Simulation summary

LiBeP (space group P63mc) was studied in r2SCAN+rVV10, where its ρ_calc equals 2.17 g/cm3 and its formation energy ΔE_cp relative to the most competing phases equals 39 meV per atom. Measurements on LiBeP (anti-PbFCl type, P4/nmm) find a density of 1.98 g/cm³. HfTi3RhIr3GeSb3 (space group R3m) was studied in r2SCAN, where its ρ_calc equals 10.40 g/cm3, its formation energy ΔE_cp relative to the most competing phases equals 57 meV per atom, its atomisation energy per atom equals 5.78 eV per atom and its total DOS at the Fermi energy equals 0.49 per eV per atom. Within vdW-DF-cx, RhTe (space group R-3m, No. 166) is found to have a ρ_calc of 8.75 g/cm3, a formation energy ΔE_cp relative to the most competing phases of 201 meV per atom and a total DOS at the Fermi energy of 0.98 per eV per atom. GaSbO4 (space group Cmmm, No. 65) was studied in r2SCAN, where its ρ_calc equals 6.56 g/cm3, its formation energy ΔE_cp relative to the most competing phases equals -99 meV per atom and its atomisation energy per atom equals 4.59 eV per atom. Experimentally, GaSbO4 (tetragonal, P42/mnm) has a density of 6.57 g/cm³. Within r2SCAN+rVV10, AgAuGa2Te4 (space group Pc, No. 7) is found to have a ρ_calc of 6.65 g/cm3, a formation energy ΔE_cp relative to the most competing phases of 27 meV per atom and an atomisation energy per atom of 3.14 eV per atom. Within r2SCAN, BeGaBO4 (space group R-3, No. 148) is found to have a ρ_calc of 4.08 g/cm3, a formation energy ΔE_cp relative to the most competing phases of 54 meV per atom and an atomisation energy per atom of 5.93 eV per atom. 2H-BaNiO3 (space group P63/mmc) was studied in r2SCAN+U, where its ρ_calc equals 6.13 g/cm3 and its formation energy ΔE_cp relative to the most competing phases equals -69 meV per atom. LaGaN2 (space group Pbca) was studied in r2SCAN, where its ρ_calc equals 6.31 g/cm3, its formation energy ΔE_cp relative to the most competing phases equals 106 meV per atom and its atomisation energy per atom equals 5.09 eV per atom.